Simulation summary

Q: What does r²SCAN give for monoclinic Ba6Ga3O in P2_1?
A: The D(EF) is 0.30 per eV per atom.